Relaxed structures from a DFT study of WF6 adsorbed on bare Nb(110)

They can include metastable forms and reference structures, such as a clean host or a free molecule. Learned potentials proposed many of the starting structures, and made any amorphous part.

A slab (F6Nb64W), relaxed in r2SCAN+rVV10 with the first 32 atoms held:
71
Lattice="11.4108 0 0 -3.8036 10.7582 0 0 0 28" pbc="T T F"
Nb 0.951 1.345 5
Nb 3.804 1.345 5
Nb 6.656 1.345 5
Nb 9.509 1.345 5
Nb 0 4.034 5
Nb 2.853 4.034 5
Nb 5.705 4.034 5
Nb 8.558 4.034 5
Nb -0.951 6.724 5
Nb 1.902 6.724 5
Nb 4.755 6.724 5
Nb 7.607 6.724 5
Nb -1.902 9.413 5
Nb 0.951 9.413 5
Nb 3.804 9.413 5
Nb 6.656 9.413 5
Nb 0 0 7.329
Nb 2.853 0 7.329
Nb 5.705 0 7.329
Nb 8.558 0 7.329
Nb -0.951 2.689 7.329
Nb 1.902 2.689 7.329
Nb 4.755 2.689 7.329
Nb 7.607 2.689 7.329
Nb -1.902 5.379 7.329
Nb 0.951 5.379 7.329
Nb 3.804 5.379 7.329
Nb 6.656 5.379 7.329
Nb -2.853 8.069 7.329
Nb 0 8.069 7.329
Nb 2.853 8.069 7.329
Nb 5.705 8.069 7.329
Nb 6.671 1.333 9.64
Nb 9.522 1.344 9.629
Nb 0.953 1.368 9.646
Nb -0.012 4.021 9.624
Nb 8.559 4.038 9.637
Nb 7.604 6.732 9.645
Nb -1.907 9.425 9.64
Nb 3.809 9.424 9.636
Nb 6.66 9.421 9.624
Nb 3.816 1.347 9.692
Nb 2.856 4.04 9.715
Nb 5.729 4.013 9.698
Nb -0.961 6.732 9.685
Nb 1.898 6.736 9.715
Nb 4.738 6.734 9.705
Nb 0.937 9.416 9.674
Nb 5.756 0.012 11.912
Nb -0.016 0.06 11.873
Nb 4.906 2.607 11.933
Nb 7.709 2.622 11.902
Nb -0.94 2.716 11.883
Nb 6.768 5.334 11.893
Nb 9.394 5.414 11.892
Nb 5.773 8.114 11.883
Nb 8.502 8.136 11.908
Nb -0.11 8.156 11.912
Nb 2.851 8.182 11.92
Nb -0.952 10.712 11.865
Nb 4.804 10.749 11.893
Nb 1.863 2.744 11.971
Nb 0.888 5.312 11.974
Nb 3.884 5.461 11.991
F 3.379 3.103 13.471
F 3.341 6.872 13.628
F 0.829 6.029 13.965
W 2.539 5.004 14.379
F 4.353 4.849 14.857
F 1.746 3.58 15.249
F 2.332 6.193 15.822

A slab (F6Nb64W), relaxed in r2SCAN+rVV10 with the first 32 atoms held:
71
Lattice="11.4108 0 0 -3.8036 10.7582 0 0 0 28" pbc="T T F"
Nb 0.951 1.345 5
Nb 3.804 1.345 5
Nb 6.656 1.345 5
Nb 9.509 1.345 5
Nb 0 4.034 5
Nb 2.853 4.034 5
Nb 5.705 4.034 5
Nb 8.558 4.034 5
Nb -0.951 6.724 5
Nb 1.902 6.724 5
Nb 4.755 6.724 5
Nb 7.607 6.724 5
Nb -1.902 9.413 5
Nb 0.951 9.413 5
Nb 3.804 9.413 5
Nb 6.656 9.413 5
Nb 0 0 7.329
Nb 2.853 0 7.329
Nb 5.705 0 7.329
Nb 8.558 0 7.329
Nb -0.951 2.689 7.329
Nb 1.902 2.689 7.329
Nb 4.755 2.689 7.329
Nb 7.607 2.689 7.329
Nb -1.902 5.379 7.329
Nb 0.951 5.379 7.329
Nb 3.804 5.379 7.329
Nb 6.656 5.379 7.329
Nb -2.853 8.069 7.329
Nb 0 8.069 7.329
Nb 2.853 8.069 7.329
Nb 5.705 8.069 7.329
Nb 3.785 1.303 9.623
Nb 5.687 4.071 9.646
Nb -0.955 6.738 9.636
Nb 7.59 6.742 9.633
Nb -1.888 9.418 9.633
Nb 0.97 9.403 9.637
Nb 6.658 9.403 9.628
Nb 0.97 1.337 9.679
Nb 6.689 1.336 9.7
Nb 9.527 1.341 9.681
Nb 0.003 4.041 9.659
Nb 8.562 4.034 9.679
Nb 2.829 4.054 9.696
Nb 4.722 6.729 9.697
Nb 1.885 6.751 9.7
Nb 3.8 9.408 9.656
Nb 4.687 2.629 11.766
Nb 10.441 2.693 11.826
Nb 5.702 8.053 11.844
Nb -1.88 5.418 11.868
Nb 6.631 5.412 11.851
Nb 0.779 5.483 11.934
Nb -0.035 8.13 11.929
Nb 8.537 8.12 11.865
Nb 2.79 8.154 11.935
Nb -0.888 10.695 11.934
Nb 4.876 10.695 11.901
Nb 1.929 2.702 12.025
Nb 7.683 2.653 12.019
Nb -3.731 10.73 11.968
Nb 1.987 10.682 11.951
Nb 3.735 5.417 12.196
F 1.491 0.976 13.348
F 1.954 4.39 13.381
F 6.172 1.852 13.593
F 7.218 4.157 13.741
W 5.223 3.786 13.884
F 4.159 5.414 14.336
F 4.003 2.95 15.045

A slab (F6Nb64W), relaxed in r2SCAN+rVV10 with the first 32 atoms held:
71
Lattice="11.4108 0 0 -3.8036 10.7582 0 0 0 28" pbc="T T F"
Nb 0.951 1.345 5
Nb 3.804 1.345 5
Nb 6.656 1.345 5
Nb 9.509 1.345 5
Nb 0 4.034 5
Nb 2.853 4.034 5
Nb 5.705 4.034 5
Nb 8.558 4.034 5
Nb -0.951 6.724 5
Nb 1.902 6.724 5
Nb 4.755 6.724 5
Nb 7.607 6.724 5
Nb -1.902 9.413 5
Nb 0.951 9.413 5
Nb 3.804 9.413 5
Nb 6.656 9.413 5
Nb 0 0 7.329
Nb 2.853 0 7.329
Nb 5.705 0 7.329
Nb 8.558 0 7.329
Nb -0.951 2.689 7.329
Nb 1.902 2.689 7.329
Nb 4.755 2.689 7.329
Nb 7.607 2.689 7.329
Nb -1.902 5.379 7.329
Nb 0.951 5.379 7.329
Nb 3.804 5.379 7.329
Nb 6.656 5.379 7.329
Nb -2.853 8.069 7.329
Nb 0 8.069 7.329
Nb 2.853 8.069 7.329
Nb 5.705 8.069 7.329
Nb 6.659 1.336 9.638
Nb 0.957 1.367 9.607
Nb 9.488 1.359 9.629
Nb -0.015 4.011 9.603
Nb -0.948 6.724 9.644
Nb -1.894 9.432 9.634
Nb 6.653 9.428 9.629
Nb 3.831 1.349 9.672
Nb 5.726 4.025 9.694
Nb 8.543 4.044 9.681
Nb 2.865 4.058 9.691
Nb 1.907 6.718 9.716
Nb 4.757 6.702 9.678
Nb 7.608 6.721 9.689
Nb 0.967 9.39 9.706
Nb 3.804 9.401 9.7
Nb 0.007 0.114 11.817
Nb -2.791 8.086 11.825
Nb 2.828 0.046 11.869
Nb 8.528 0.042 11.855
Nb 7.684 2.614 11.92
Nb -0.914 2.696 11.897
Nb 1.92 2.697 11.938
Nb 4.898 2.653 11.911
Nb -1.858 5.353 11.915
Nb 0.803 5.368 11.857
Nb -0.131 8.147 11.89
Nb 5.728 8.095 11.852
Nb 1.916 10.75 11.912
Nb 6.729 5.33 12.149
Nb 3.837 5.379 12.075
Nb 2.92 8.049 12.208
F 3.37 3.554 13.28
F 2.08 6.071 13.339
F 6.09 8.33 13.982
W 4.995 6.661 14.091
F 6.716 5.699 14.301
F 3.48 7.921 14.357
F 4.147 5.345 15.115

A slab (F6Nb64W), relaxed in rev-vdW-DF2 with the first 32 atoms held:
71
Lattice="11.4062 0 0 -3.8021 10.7539 0 0 0 27.9888" pbc="T T F"
Nb 0.951 1.345 4.998
Nb 3.803 1.345 4.998
Nb 6.653 1.345 4.998
Nb 9.505 1.345 4.998
Nb 0 4.032 4.998
Nb 2.852 4.032 4.998
Nb 5.703 4.032 4.998
Nb 8.555 4.032 4.998
Nb -0.951 6.721 4.998
Nb 1.901 6.721 4.998
Nb 4.753 6.721 4.998
Nb 7.604 6.721 4.998
Nb -1.901 9.409 4.998
Nb 0.951 9.409 4.998
Nb 3.803 9.409 4.998
Nb 6.653 9.409 4.998
Nb 0 0 7.326
Nb 2.852 0 7.326
Nb 5.703 0 7.326
Nb 8.555 0 7.326
Nb -0.951 2.688 7.326
Nb 1.901 2.688 7.326
Nb 4.753 2.688 7.326
Nb 7.604 2.688 7.326
Nb -1.901 5.377 7.326
Nb 0.951 5.377 7.326
Nb 3.803 5.377 7.326
Nb 6.653 5.377 7.326
Nb -2.852 8.066 7.326
Nb 0 8.066 7.326
Nb 2.852 8.066 7.326
Nb 5.703 8.066 7.326
Nb 9.511 1.345 9.644
Nb -0.009 4.023 9.634
Nb 8.556 4.036 9.646
Nb 7.608 6.725 9.647
Nb -1.898 9.415 9.649
Nb 6.656 9.412 9.637
Nb 6.656 1.342 9.661
Nb 0.952 1.364 9.654
Nb 3.807 1.354 9.702
Nb 2.849 4.032 9.704
Nb 5.72 4.014 9.679
Nb -0.949 6.725 9.686
Nb 1.896 6.728 9.707
Nb 4.744 6.723 9.69
Nb 0.946 9.415 9.675
Nb 3.798 9.418 9.657
Nb -0.014 0.049 11.875
Nb 5.745 0.014 11.913
Nb 7.669 2.646 11.903
Nb -0.941 2.722 11.877
Nb 6.729 5.333 11.881
Nb 9.422 5.408 11.894
Nb -0.08 8.14 11.911
Nb 2.841 8.138 11.935
Nb 5.771 8.089 11.879
Nb 8.514 8.114 11.901
Nb -0.942 10.704 11.872
Nb 4.785 10.745 11.893
Nb 1.868 2.734 11.982
Nb 4.847 2.665 11.979
Nb 0.91 5.318 11.998
Nb 3.876 5.434 11.968
F 3.315 2.878 13.596
F 3.425 6.766 13.67
F 0.867 5.901 14.019
W 2.615 4.894 14.444
F 4.349 4.592 15.099
F 1.636 3.533 15.259
F 2.416 6.129 15.863

A slab (F6Nb64W), relaxed in vdW-DF2 with the first 32 atoms held:
71
Lattice="11.7131 0 0 -3.9044 11.0433 0 0 0 28.742" pbc="T T F"
Nb 0.976 1.381 5.133
Nb 3.905 1.381 5.133
Nb 6.832 1.381 5.133
Nb 9.761 1.381 5.133
Nb 0 4.141 5.133
Nb 2.929 4.141 5.133
Nb 5.856 4.141 5.133
Nb 8.785 4.141 5.133
Nb -0.976 6.902 5.133
Nb 1.952 6.902 5.133
Nb 4.881 6.902 5.133
Nb 7.809 6.902 5.133
Nb -1.952 9.662 5.133
Nb 0.976 9.662 5.133
Nb 3.905 9.662 5.133
Nb 6.832 9.662 5.133
Nb 0 0 7.523
Nb 2.929 0 7.523
Nb 5.856 0 7.523
Nb 8.785 0 7.523
Nb -0.976 2.76 7.523
Nb 1.952 2.76 7.523
Nb 4.881 2.76 7.523
Nb 7.809 2.76 7.523
Nb -1.952 5.521 7.523
Nb 0.976 5.521 7.523
Nb 3.905 5.521 7.523
Nb 6.832 5.521 7.523
Nb -2.929 8.283 7.523
Nb 0 8.283 7.523
Nb 2.929 8.283 7.523
Nb 5.856 8.283 7.523
Nb 0.965 1.4 9.937
Nb 6.832 1.373 9.92
Nb 9.759 1.372 9.906
Nb -0.034 4.112 9.889
Nb 5.861 4.133 9.913
Nb 8.784 4.133 9.892
Nb -0.993 6.914 9.903
Nb 2.006 6.935 9.92
Nb 4.91 6.894 9.923
Nb 7.813 6.894 9.893
Nb -1.96 9.673 9.902
Nb 0.971 9.657 9.947
Nb 6.848 9.66 9.913
Nb 3.883 1.386 9.977
Nb 2.907 4.136 9.966
Nb 3.924 9.649 9.957
Nb 0.92 5.63 12.141
Nb 1.995 10.99 12.127
Nb 0.026 0.04 12.152
Nb 7.832 2.71 12.208
Nb 10.675 2.798 12.194
Nb 4.027 5.417 12.242
Nb 6.929 5.447 12.199
Nb 9.686 5.549 12.206
Nb 5.952 8.183 12.2
Nb -2.923 8.301 12.197
Nb -0.088 8.35 12.222
Nb 2.869 0.014 12.284
Nb 4.912 2.724 12.277
Nb 4.859 10.996 12.274
Nb 1.806 2.864 12.429
Nb 2.903 8.217 12.471
F 3.461 1.722 13.673
F 4.64 9.248 13.694
F 3.849 5.269 14.44
W 1.843 5.629 14.512
F 2.514 7.565 14.634
F 1.72 3.647 14.76
F 0.229 6.045 15.442

A slab (F6Nb64W), relaxed in rev-vdW-DF2 with the first 32 atoms held:
71
Lattice="11.4062 0 0 -3.8021 10.7539 0 0 0 27.9888" pbc="T T F"
Nb 0.951 1.345 4.998
Nb 3.803 1.345 4.998
Nb 6.653 1.345 4.998
Nb 9.505 1.345 4.998
Nb 0 4.032 4.998
Nb 2.852 4.032 4.998
Nb 5.703 4.032 4.998
Nb 8.555 4.032 4.998
Nb -0.951 6.721 4.998
Nb 1.901 6.721 4.998
Nb 4.753 6.721 4.998
Nb 7.604 6.721 4.998
Nb -1.901 9.409 4.998
Nb 0.951 9.409 4.998
Nb 3.803 9.409 4.998
Nb 6.653 9.409 4.998
Nb 0 0 7.326
Nb 2.852 0 7.326
Nb 5.703 0 7.326
Nb 8.555 0 7.326
Nb -0.951 2.688 7.326
Nb 1.901 2.688 7.326
Nb 4.753 2.688 7.326
Nb 7.604 2.688 7.326
Nb -1.901 5.377 7.326
Nb 0.951 5.377 7.326
Nb 3.803 5.377 7.326
Nb 6.653 5.377 7.326
Nb -2.852 8.066 7.326
Nb 0 8.066 7.326
Nb 2.852 8.066 7.326
Nb 5.703 8.066 7.326
Nb 0.939 1.346 9.63
Nb 6.651 1.341 9.635
Nb 9.497 1.333 9.613
Nb -0.001 4.032 9.637
Nb 8.56 4.023 9.63
Nb 6.651 9.406 9.635
Nb 3.793 1.353 9.658
Nb 2.852 4.045 9.701
Nb 5.706 4.032 9.685
Nb -0.939 6.726 9.701
Nb 1.902 6.723 9.677
Nb 4.759 6.712 9.722
Nb 7.615 6.716 9.658
Nb -1.903 9.412 9.686
Nb 0.94 9.412 9.723
Nb 3.789 9.392 9.684
Nb 10.422 2.641 11.849
Nb 5.651 0.041 11.942
Nb 11.319 0.02 11.896
Nb 2.704 0.093 11.927
Nb 7.652 2.614 11.896
Nb 1.911 2.652 11.853
Nb 4.813 2.667 11.858
Nb 0.911 5.32 11.942
Nb 6.79 5.269 11.927
Nb 9.468 5.374 11.853
Nb 5.76 8.03 11.942
Nb 8.514 8.115 11.858
Nb 4.751 10.752 11.856
Nb 2.839 8.047 11.991
Nb 3.82 5.352 12.157
Nb -0.028 8.073 12.156
F 5.528 6.403 13.35
F 0.392 10.034 13.35
W 1.83 6.62 14.006
F 0.679 4.991 14.153
F 2.976 8.241 14.23
F 3.369 5.429 14.359
F 0.194 7.674 14.36

A slab (F6Nb64W), relaxed in vdW-DF2 with the first 32 atoms held:
71
Lattice="11.7131 0 0 -3.9044 11.0433 0 0 0 28.742" pbc="T T F"
Nb 0.976 1.381 5.133
Nb 3.905 1.381 5.133
Nb 6.832 1.381 5.133
Nb 9.761 1.381 5.133
Nb 0 4.141 5.133
Nb 2.929 4.141 5.133
Nb 5.856 4.141 5.133
Nb 8.785 4.141 5.133
Nb -0.976 6.902 5.133
Nb 1.952 6.902 5.133
Nb 4.881 6.902 5.133
Nb 7.809 6.902 5.133
Nb -1.952 9.662 5.133
Nb 0.976 9.662 5.133
Nb 3.905 9.662 5.133
Nb 6.832 9.662 5.133
Nb 0 0 7.523
Nb 2.929 0 7.523
Nb 5.856 0 7.523
Nb 8.785 0 7.523
Nb -0.976 2.76 7.523
Nb 1.952 2.76 7.523
Nb 4.881 2.76 7.523
Nb 7.809 2.76 7.523
Nb -1.952 5.521 7.523
Nb 0.976 5.521 7.523
Nb 3.905 5.521 7.523
Nb 6.832 5.521 7.523
Nb -2.929 8.283 7.523
Nb 0 8.283 7.523
Nb 2.929 8.283 7.523
Nb 5.856 8.283 7.523
Nb 0.964 1.38 9.887
Nb 3.893 1.388 9.916
Nb 6.831 1.377 9.891
Nb 9.754 1.37 9.87
Nb -0.001 4.14 9.894
Nb 5.859 4.14 9.94
Nb 8.789 4.129 9.887
Nb 1.954 6.904 9.931
Nb 7.82 6.894 9.916
Nb 3.893 9.648 9.937
Nb -1.954 9.665 9.94
Nb 6.831 9.66 9.891
Nb 2.925 4.154 9.959
Nb -0.963 6.903 9.959
Nb 4.886 6.897 9.976
Nb 0.97 9.666 9.976
Nb 5.814 0.042 12.247
Nb 11.623 0.017 12.209
Nb 2.761 0.093 12.233
Nb 1.958 2.721 12.161
Nb 4.938 2.749 12.158
Nb 7.854 2.682 12.209
Nb 10.704 2.715 12.157
Nb 6.976 5.396 12.233
Nb 9.722 5.514 12.161
Nb 5.912 8.256 12.247
Nb 8.755 8.333 12.158
Nb 4.877 11.038 12.166
Nb 0.941 5.472 12.259
Nb 2.915 8.264 12.296
Nb 3.916 5.495 12.463
Nb -0.027 8.283 12.462
F 5.702 6.58 13.667
F 0.398 10.329 13.667
W 1.886 6.809 14.376
F 0.71 5.144 14.525
F 3.058 8.465 14.59
F 3.466 5.596 14.713
F 0.217 7.894 14.714

A slab (Nb64), relaxed in rev-vdW-DF2 with the first 32 atoms held:
64
Lattice="11.4062 0 0 -3.8021 10.7539 0 0 0 27.9888" pbc="T T F"
Nb 0.951 1.345 4.998
Nb 3.803 1.345 4.998
Nb 6.653 1.345 4.998
Nb 9.505 1.345 4.998
Nb 0 4.032 4.998
Nb 2.852 4.032 4.998
Nb 5.703 4.032 4.998
Nb 8.555 4.032 4.998
Nb -0.951 6.721 4.998
Nb 1.901 6.721 4.998
Nb 4.753 6.721 4.998
Nb 7.604 6.721 4.998
Nb -1.901 9.409 4.998
Nb 0.951 9.409 4.998
Nb 3.803 9.409 4.998
Nb 6.653 9.409 4.998
Nb 0 0 7.326
Nb 2.852 0 7.326
Nb 5.703 0 7.326
Nb 8.555 0 7.326
Nb -0.951 2.688 7.326
Nb 1.901 2.688 7.326
Nb 4.753 2.688 7.326
Nb 7.604 2.688 7.326
Nb -1.901 5.377 7.326
Nb 0.951 5.377 7.326
Nb 3.803 5.377 7.326
Nb 6.653 5.377 7.326
Nb -2.852 8.066 7.326
Nb 0 8.066 7.326
Nb 2.852 8.066 7.326
Nb 5.703 8.066 7.326
Nb 0.951 1.343 9.668
Nb 3.803 1.343 9.668
Nb 6.654 1.344 9.668
Nb 9.505 1.344 9.668
Nb 0.001 4.032 9.667
Nb 2.852 4.032 9.667
Nb 5.703 4.032 9.668
Nb 8.555 4.032 9.668
Nb -0.949 6.72 9.668
Nb 1.902 6.72 9.667
Nb 4.753 6.721 9.668
Nb 7.605 6.72 9.668
Nb -1.9 9.409 9.668
Nb 0.951 9.409 9.668
Nb 3.802 9.409 9.668
Nb 6.654 9.409 9.668
Nb 8.555 -0.001 11.903
Nb -0.949 2.688 11.903
Nb 1.902 2.688 11.903
Nb 4.753 2.688 11.904
Nb 7.604 2.688 11.903
Nb -1.9 5.376 11.903
Nb 0.953 5.375 11.904
Nb 3.802 5.376 11.904
Nb 6.654 5.376 11.903
Nb -2.849 8.064 11.903
Nb 0.001 8.064 11.904
Nb 2.852 8.065 11.904
Nb 5.704 8.064 11.903
Nb -3.8 10.752 11.903
Nb -0.949 10.753 11.903
Nb 1.902 10.753 11.903
